Calculated properties

According to r²SCAN, the (110) surface of In2S3 (space group I41/amd) (ending in half a plane of In3S6 over In, from the bulk band edges) has a conduction band minimum below the vacuum level of 5.2 eV.
According to HSE06, Ba₄RbSb₃O(112) (space group I4/mcm) (outermost layer a half-occupied layer of Rb₂O₂, subsurface Ba, from the bulk band edges) has a conduction band minimum below the vacuum level of 0.9 eV.
According to r²SCAN, the (100) surface of RbF·H2O (space group Pnma) (ending in Rb over F, from the bulk band edges) has a conduction band minimum below the vacuum level of -0.6 eV.
At the HSE06 level, InGeS₃(201̄) (space group C2/m) (outermost layer S, subsurface InS, from the bulk band edges) shows a conduction band minimum below the vacuum level of 4.6 eV.
According to r²SCAN, pyrochlore Ru₂Y₂O₇(110) (outermost layer a half-occupied layer of O, subsurface a half-occupied layer of YRu, a half-occupied layer of O and YRuO₃, from the bulk band edges) has a conduction band minimum below the vacuum level of 4.2 eV.
At the HSE06 level, SnHfO₄(010) (space group Cmmm) (outermost layer O, subsurface HfSnO₂, from the bulk band edges) shows a conduction band minimum below the vacuum level of 5.0 eV.
According to r²SCAN, TiSc₂O₅(110) (space group Cmc2₁) (outermost layer 2 O, subsurface O, from the bulk band edges) has a conduction band minimum below the vacuum level of 3.0 eV.
At the HSE06 level, InCd₂CuS₄(110) (space group I4̄2m) (outermost layer CuInS₂, subsurface S, from the bulk band edges) shows a conduction band minimum below the vacuum level of 4.5 eV.
According to HSE06, AlScCO(101̄1) (space group R3̄m) (outermost layer a half-occupied layer of Sc, subsurface O, from the bulk band edges) has a conduction band minimum below the vacuum level of 1.9 eV.
According to HSE06, MoSeS(0001) (space group P3̄m1) (outermost layer Se, subsurface Mo, from the bulk band edges) has a conduction band minimum below the vacuum level of 3.7 eV.
At the HSE06 level, AlInCu₂Te₄(101) (space group I4̄) (outermost layer Cu, subsurface Te and Cu, from the bulk band edges) shows a conduction band minimum below the vacuum level of 3.7 eV.
According to r2SCAN+rVV10, NbBa₃P₃O(010) (space group Pnma) (outermost layer Ba, subsurface P, from the bulk band edges) has a conduction band minimum below the vacuum level of 1.9 eV.
At the HSE06 level, IrPdSr₃O₆(110) (space group C2/c) (outermost layer O, subsurface Sr, from the bulk band edges) shows a conduction band minimum below the vacuum level of 2.5 eV.
At the HSE06 level, the (001) surface of C30H28Co2N6O10 (space group P-1) (ending in N over 2 H, from the bulk band edges) shows a conduction band minimum below the vacuum level of 3.0 eV.
According to r2SCAN+rVV10, Ca₃SrTe₄(010) (space group Cmmm) (outermost layer Ca₂Te₂, subsurface SrCaTe₂, from the bulk band edges) has a conduction band minimum below the vacuum level of 3.0 eV.
At the r2SCAN+U level, the (001) surface of Rb2NaCoF6 (space group Immm) (ending in NaCoF4 over F, from the bulk band edges) shows a conduction band minimum below the vacuum level of 5.2 eV.